Calculated properties

formula, case, theory, remark, 0 K thermochemical limit for the reaction [eV]
gas-phase ion-pair formation e⁻ + Pt(CO)3(NMe3) → Pt(CO)3⁻ + NMe3⁺ + e⁻, -, r2SCAN-D4//ωB97X-D3(BJ), not checked against measurements, 6.36
gas-phase dissociative electron attachment e⁻ + ZrCl3(hmds) → ZrCl2(hmds)⁻ + Cl, hmds: bis(trimethylsilyl)amido, B2GP-PLYP-D3(BJ)//ωB97X-D3(BJ), not checked against measurements, 4.04
gas-phase dissociative electron attachment e⁻ + ScPhCl2 → ScPhCl⁻ (rearranged) + Cl, -, B2GP-PLYP-D3(BJ)//ωB97X-D3(BJ), not checked against measurements, 4.36
gas-phase dissociative electron attachment e⁻ + Pd(NH2)(hfac) → Pd(hfac)⁻ + NH2, hfac: hexafluoroacetylacetonato, ωB97M-V//ωB97X-D3(BJ), not checked against measurements, 0.14
gas-phase ion-pair formation e⁻ + SiMe3(OtBu) → SiMe3⁺ + OtBu⁻ + e⁻, -, CCSD(T)//ωB97X-D3(BJ), not checked against measurements, 9.52
the gas-phase dissociative ionization e⁻ + Mg(NEtMe)2 → Mg(NEtMe)⁺ (rearranged) + NEtMe + 2 e⁻, -, r2SCAN-D4//ωB97X-D3(BJ), not checked against measurements, 9.39
gas-phase dissociative electron attachment e⁻ + V(NtBu)F3 → VF3⁻ + NtBu, -, ωB97M-V//ωB97X-D3(BJ), not checked against measurements, 1.56
gas-phase dissociative electron attachment e⁻ + SeH(NEt2) → Se(NEt2) + H⁻, -, ωB97M-V//ωB97X-D3(BJ), not checked against measurements, 1.93
reaction TeCl(NiPr2)(g) + e⁻ → Te(NiPr2)⁻(g) + Cl(g), -, B2GP-PLYP-D3(BJ)//ωB97X-D3(BJ), not checked against measurements, 1.25
the gas-phase dissociative electron attachment e⁻ + TiCl3(Me-amd) → TiCl2(Me-amd) + Cl⁻, "Me-amd: N,N'-dimethylacetamidinato", PBE0-D3(BJ)//ωB97X-D3(BJ), not checked against measurements, -0.20
electron-induced gas-phase heterolytic cleavage of BCl2(NiPr2) to BCl2⁻ and NiPr2⁺ with rearrangement of the cation, -, ωB97M-V//ωB97X-D3(BJ), not checked against measurements, 8.46
gas-phase dissociative ionization e⁻ + TaF4(SMe) → TaF4 + SMe⁺ (rearranged) + 2 e⁻, -, CCSD(T)//ωB97X-D3(BJ), not checked against measurements, 11.16
the gas-phase dissociative ionization e⁻ + TeH(SMe) → TeH + SMe⁺ (rearranged) + 2 e⁻, -, r2SCAN-D4//ωB97X-D3(BJ), not checked against measurements, 10.00
gas-phase dissociative ionization e⁻ + TaCl(NMe2) → TaCl + NMe2⁺ (rearranged) + 2 e⁻, -, PBE0-D3(BJ)//ωB97X-D3(BJ), not checked against measurements; a ground state's spin is unsure, 10.19
reaction Sc(NCO)3(g) + e⁻ → Sc(NCO)2⁻(g) + NCO(g), -, CCSD(T)//ωB97X-D3(BJ), not checked against measurements; spin-contaminated, 3.69
gas-phase dissociative electron attachment e⁻ + Mg(NEtMe)2 → Mg(NEtMe)⁻ + NEtMe, -, r2SCAN-D4//ωB97X-D3(BJ), not checked against measurements, 1.72
gas-phase ion-pair formation e⁻ + MnCp(CO)2(N2) → MnCp(CO)2⁻ + N2⁺ + e⁻, -, r2SCAN-D4//ωB97X-D3(BJ), not checked against measurements; the double hybrid and the other functionals disagree, 15.22
gas-phase dissociative ionization e⁻ + ZrCl3(hfac) → ZrCl3⁺ + hfac + 2 e⁻, hfac: hexafluoroacetylacetonato, r2SCAN-D4//ωB97X-D3(BJ), not checked against measurements, 12.83
gas-phase dissociative ionization e⁻ + SiCl3(OtBu) → SiCl3 + OtBu⁺ (rearranged) + 2 e⁻, -, CCSD(T)//ωB97X-D3(BJ), not checked against measurements, 11.14
gas-phase dissociative ionization e⁻ + NbCl4(NHtBu) → NbCl4 + NHtBu⁺ (rearranged) + 2 e⁻, -, ωB97M-V//ωB97X-D3(BJ), not checked against measurements, 7.47
the gas-phase dissociative electron attachment e⁻ + SbCl3(py) → SbCl2(py) + Cl⁻, py: pyridine, PBE0-D3(BJ)//ωB97X-D3(BJ), not checked against measurements, -0.07
gas-phase dissociative electron attachment e⁻ + PMe2(SiMe3) → PMe2⁻ + SiMe3, -, r2SCAN-D4//ωB97X-D3(BJ), not checked against measurements, 2.36
gas-phase dissociative ionization e⁻ + Se(NH2)(NHtBu) → Se(NHtBu)⁺ + NH2 + 2 e⁻, -, r2SCAN-D4//ωB97X-D3(BJ), not checked against measurements, 9.78
gas-phase dissociative ionization e⁻ + Hf(NMe2)3(SMe) → Hf(NMe2)3 + SMe⁺ (rearranged) + 2 e⁻, -, B2GP-PLYP-D3(BJ)//ωB97X-D3(BJ), not checked against measurements, 12.09
gas-phase dissociative ionization e⁻ + NiCl2(tmeda) → NiCl2⁺ + tmeda + 2 e⁻, tmeda: tetramethylethylenediamine, B2GP-PLYP-D3(BJ)//ωB97X-D3(BJ), not checked against measurements; a ground state's spin is unsure, 14.00
the gas-phase ion-pair formation e⁻ + BCpMe2 → BMe2⁺ + Cp⁻ + e⁻, -, PBE0-D3(BJ)//ωB97X-D3(BJ), not checked against measurements, 7.88
the gas-phase dissociative ionization e⁻ + AsCl2(hmds) → AsCl2 + hmds⁺ (rearranged) + 2 e⁻, hmds: bis(trimethylsilyl)amido, PBE0-D3(BJ)//ωB97X-D3(BJ), not checked against measurements, 8.74
gas-phase dissociative ionization e⁻ + LaCl2(OtBu) → LaCl(OtBu)⁺ + Cl + 2 e⁻, -, r2SCAN-D4//ωB97X-D3(BJ), not checked against measurements, 10.44
gas-phase dissociative electron attachment e⁻ + Y(OH)(OEt)2 → Y(OH)(OEt) + OEt⁻, -, r2SCAN-D4//ωB97X-D3(BJ), not checked against measurements, 2.99
the gas-phase dissociative ionization e⁻ + AsH2(SMe) → AsH2 + SMe⁺ (rearranged) + 2 e⁻, -, CCSD(T)//ωB97X-D3(BJ), not checked against measurements, 10.29
gas-phase dissociative ionization e⁻ + Se(NEt2)(OH) → Se(OH) + NEt2⁺ (rearranged) + 2 e⁻, -, r2SCAN-D4//ωB97X-D3(BJ), not checked against measurements, 7.30
gas-phase ion-pair dissociation e⁻ + TiF4(OH2) → TiF3(OH2)⁺ + F⁻ + e⁻, -, CCSD(T)//ωB97X-D3(BJ), not checked against measurements; some of this molecule's thresholds have a large triples correction, 9.67